DFT results

Formula, Symmetry, Case, Functional, Remark, Result, experimental value
hexagonal Ru(404̄1) surface, P6₃/mmc, "unreconstructed stepped surface, (101̄0) terraces with closely spaced top two planes, edge termination second lowest in PBEsol energy, with 6-fold coordinated Ru as its least coordinated atom", LDA on rescaled PBEsol geometries, not checked against measurements, surface energy 3.8 J/m², -
isolated slab with 6 metal-atom layers built from bulk ferroelectric Pca21 Hf₀.₅Zr₀.₅O₂ in the (101) orientation, -, "Ps along c, interleaved Hf and Zr atomic layers, H⁺(ads) on the negative surface and OH⁻(ads) on the positive, 1 each per 37 Å² cell", HSE06 on r2SCAN+rVV10 geometries, not checked against measurements, "surface energy (mean of both faces, relative to the crystal and free H2O at 0 K) 1.2 J/m²; energy relative to the bulk monoclinic (P21/c) phase and free H2O at 0 K 524.0 meV per cation; energy of the crystal that it was cut from relative to the bulk monoclinic (P21/c) phase 66.5 meV per cation; energy change from the bare film (per pair of charges put on the faces, taking up H2O, negative if favorable) -2.330 eV", -
unsupported 8-cation-layer HfO₂ (112) slab cleaved from the tetragonal P42/nmc phase, -, "indices for (a, b, c) = (3.6, 3.6, 5.2) Å, 3 HF(ads) per 36 Å² on each side", r2SCAN+rVV10, not checked against measurements; it may have no barrier to the lower form; only metastable, "surface energy (mean of both faces, relative to the crystal and free HF at 0 K) -0.9 J/m²; energy relative to the bulk monoclinic (P21/c) phase and free HF at 0 K -139.6 meV per cation; energy change from the bare film (per HF taken up, negative if favorable) -2.292 eV; energy above the lowest structure found for this film 88 meV per cation", -
"free-standing wz-GaN(101̄0) (bulk space group P6_3mc, thickness of 6 cation layers)", -, "(2×1) surface cell of 33 Å², 2 HCl adsorbed per side", r2SCAN on r2SCAN+rVV10 geometries, not checked against measurements, "surface energy (mean of both faces, relative to the crystal and free HCl at 0 K) -0.9 J/m²; energy relative to the bulk wurtzite (P63mc) phase and free HCl at 0 K -156.8 meV per cation; energy change from the bare film (per HCl taken up, negative if favorable) -2.875 eV", -
tetragonal CuAl₂(111) surface, I4/mcm, "outer planes as cut: Cu2/Al/Al2/Al at depths of 0.0/0.2/0.8/1.4 Å, axes: 6.0 × 6.0 × 4.9 Å", rev-vdW-DF2, not checked against measurements, surface energy (at mid-range chemical potentials) 1.6 J/m²; surface energy (Al-poor limit) 1.5 J/m²; surface energy (Al-rich limit) 1.6 J/m², -
a free-standing (110) film of 2 cation layers cut from rutile (P42/mnm) GeO2, -, bare, PBEsol on r2SCAN+rVV10 geometries, not checked against measurements, surface energy (mean of both faces) 0.8 J/m²; energy relative to the bulk rutile (P42/mnm) phase 453.1 meV per cation; magnitude of the difference between its faces' vacuum levels 0.00 eV, -
free-standing (01-11) film of 6 cation layers cut from hexagonal (P-3m1) La2O3, -, "indexed with a = 3.9 Å, b = 3.9 Å, c = 6.1 Å, (2×1) slab, each surface with 1 adsorbed NH₃ per 55 Å²", one-shot HSE06 on r2SCAN+rVV10 orbitals and geometries, not checked against measurements, "surface energy (mean of both faces, relative to the crystal and free NH3 at 0 K) 0.5 J/m²; energy relative to the bulk hexagonal (P-3m1) phase and free NH3 at 0 K 131.2 meV per cation; energy change from the bare film (per NH3 taken up, negative if favorable) -0.726 eV", -
free-standing slab model of the anatase (I41/amd) TiO₂ (101) surface containing 4 cation layers, -, "(2×1) surface cell of 39 Å², 2 NH₃ adsorbed per side", PBEsol on r2SCAN+rVV10 geometries, not checked against measurements, "surface energy (mean of both faces, relative to the crystal and free NH3 at 0 K) -0.1 J/m²; energy change from the bare film (per NH3 taken up, negative if favorable) -0.861 eV", -
a free-standing (10-10) film of 5 cation layers cut from wurtzite (P63mc) ZnO, -, bare, LDA on r2SCAN+rVV10 geometries, not checked against measurements, surface energy (mean of both faces) 1.1 J/m²; energy relative to the bulk wurtzite (P63mc) phase 237.5 meV per cation; magnitude of the difference between its faces' vacuum levels 0.01 eV, -
orthorhombic IrSi(102) surface, Pnma, "outer planes as cut: Ir/Si/Si/Ir at depths of 0.0/0.1/0.4/0.5 Å, axes: 5.6 × 3.3 × 6.3 Å", rev-vdW-DF2, not checked against measurements, surface energy 2.6 J/m², -
"slab model of the monoclinic ZrO₂ (1̄11) surface (P21/c, free-standing, 5 cation layers)", -, unpassivated, r2SCAN+rVV10, not checked against measurements, surface energy (mean of both faces) 1.4 J/m²; energy relative to the bulk monoclinic (P21/c) phase 377.4 meV per cation; magnitude of the difference between its faces' vacuum levels 0.00 eV, -
WSi2, -, "(2 1 -3) surface, C11b structure, unreconstructed, vicinal to (110)", r2SCAN+rVV10 on rescaled PBEsol geometries, not checked against measurements, surface energy 3.0 J/m², -
orthorhombic ScSi(110) surface, Cmcm, "outer planes as cut: Sc/Si/Si/Sc at depths of 0.0/1.0/1.6/2.7 Å, axes: 4.0 × 9.9 × 3.7 Å", r2SCAN+rVV10//rev-vdW-DF2, not checked against measurements, surface energy 2.1 J/m², -
"free-standing wz-AlN(0001) (bulk space group P6_3mc, thickness of 6 cation layers)", -, "3 H⁺ on the negative surface balanced by as many OH⁻ on the positive surface, adsorbed in a 33 Å² (2×2) cell", LDA on r2SCAN+rVV10 geometries, not checked against measurements, "surface energy (mean of both faces, relative to the crystal and free H2O at 0 K) -0.2 J/m²; energy relative to the bulk wurtzite (P63mc) phase and free H2O at 0 K -39.6 meV per cation; energy change from the bare film (per pair of charges put on the faces, taking up H2O, negative if favorable) -5.462 eV", -
cubic Cu, Fm3̄m, "(7 5 1̄)-oriented surface, off-cut from (110), not reconstructed", r2SCAN+rVV10 on rescaled PBEsol geometries, not checked against measurements, surface energy 2.2 J/m², -
cubic NiAl, Pm3̄m, "(3 1̄ 1)-oriented surface, unreconstructed, vicinal to Al-ended (100), lowest-energy edge termination in PBEsol at midway chemical potentials, whose least coordinated atom is Al with 7 neighbours, with 1 fewer Al atom per period than the crystal and its terraces would have", LDA on rescaled PBEsol geometries, not checked against measurements, surface energy (chemical potentials midway between the pure elements' limits) 2.3 J/m², -
cubic RuAl, Pm3̄m, "(5 1̄ 1)-oriented surface, unreconstructed, vicinal to Al-ended (100), third lowest-energy edge termination in PBEsol at midway chemical potentials, whose least coordinated atom is Al with 7 neighbours, with 1 fewer Al atom per period than the crystal and its terraces would have", RPBE on rescaled PBEsol geometries, not checked against measurements, surface energy (chemical potentials midway between the pure elements' limits) 1.8 J/m², -
6-cation-layer free-standing (001) slab of C2/m θ-Al₂O₃, -, "indexed with a = 11.8 Å, b = 2.9 Å, c = 5.6 Å, (2×1) slab, each surface with 3 adsorbed HF per 34 Å²", PBEsol on r2SCAN+rVV10 geometries, not checked against measurements, "surface energy (mean of both faces, relative to the crystal and free HF at 0 K) -1.0 J/m²; energy relative to the bulk α (corundum, R-3c) phase and free HF at 0 K -87.1 meV per cation; energy of the crystal that it was cut from relative to the bulk α (corundum, R-3c) phase 94.7 meV per cation; energy change from the bare film (per HF taken up, negative if favorable) -2.400 eV", -
"β-Ga₂O₃ film (C2/m phase, (001) orientation, free-standing, 6 cation layers)", -, "indexed with a = 12.2 Å, b = 3.0 Å, c = 5.8 Å, (2×1) slab, each surface with 1 adsorbed H₂O per 37 Å²", LDA on r2SCAN+rVV10 geometries, the same calculation in r2SCAN+rVV10 missed its lab check, "surface energy (mean of both faces, relative to the crystal and free H2O at 0 K) 0.5 J/m²; energy change from the bare film (per H2O taken up, negative if favorable) -2.755 eV", -
(100)-cut slab of B1-MgO (Fm-3m) with 8 cationic layers and vacuum on both sides, -, "(2×2) surface cell of 35 Å², 2 H₂O adsorbed per side", LDA on r2SCAN+rVV10 geometries, the same calculation in r2SCAN+rVV10 missed its lab check, "surface energy (mean of both faces, relative to the crystal and free H2O at 0 K) 0.3 J/m²; energy change from the bare film (per H2O taken up, negative if favorable) -1.008 eV", -
cubic Ag(111) surface, Fm3̄m, assuming the surface does not reconstruct, RPBE on rescaled PBEsol geometries, not checked against measurements, surface energy 0.6 J/m², Ag (Fm-3m): mean surface energy 1.14 J/m² (crystal-vapour)
Al₃Sc(221) surface, -, "L12 structure, unreconstructed, vicinal to (111), lowest-energy edge termination in PBEsol at midway chemical potentials, whose least coordinated atom is Sc with 7 neighbours, with 0.33 more Sc atoms per period than the crystal and its terraces would have", LDA on rescaled PBEsol geometries, not checked against measurements, surface energy (chemical potentials midway between the pure elements' limits) 1.7 J/m², -
orthorhombic RhSi(110) surface, Pnma, "outer planes as cut: Si/Rh2/Si/Si at depths of 0.0/0.5/1.0/1.4 Å, axes: 5.6 × 3.1 × 6.4 Å", optB88-vdW//rev-vdW-DF2, not checked against measurements, surface energy 2.0 J/m², -
isolated SnO₂(001) slab of 7 cation planes built from the α-PbO₂-like Pbcn phase, -, "Miller indices referred to a 4.7 × 5.7 × 5.2 Å cell, clean surface", r2SCAN+rVV10, not checked against measurements, surface energy (mean of both faces) 1.9 J/m²; energy relative to the bulk rutile (P42/mnm) phase 509.9 meV per cation; energy of the crystal that it was cut from relative to the bulk rutile (P42/mnm) phase 41.3 meV per cation; magnitude of the difference between its faces' vacuum levels 0.00 eV, -